First-principles data

Q: What does r2SCAN molecular dynamics give for the Ga PKA in hexagonal GaN (P6_3mc) (wz, primary knock-on atom with 4 N neighbours, 192 atoms, T = 0 K, launched along [-0.52 1 -0.48 0.13], 41° off a bond, passing 0.5 Å from the Ga atom 3.2 Å downrange, one run at E_PKA = 46.9 eV)?
A: The recoil atom kinetic energy after 5.93 fs is 42.74 eV, the recoil atom kinetic energy after 7.94 fs is 39.97 eV, the recoil atom kinetic energy after 12.11 fs is 34.48 eV, the recoil atom kinetic energy after 17.77 fs is 22.67 eV, the recoil atom kinetic energy after 26.19 fs is 9.49 eV and the recoil atom kinetic energy after 39.23 fs is 5.23 eV.

Task: estimate the r2SCAN molecular dynamics result for the W PKA in WS2 (2H stacking, 6 S nearest neighbours, 0 K, 150-atom cell with r2SCAN+rVV10 lattice parameters, initial velocity roughly 3° from [10-10], at 65° to a bond, line of flight passing 1.4 Å from the W atom 2.8 Å ahead, individual trajectory for a 35.7 eV recoil).
Answer: recoil atom kinetic energy after 1055.81 fs 0.40 eV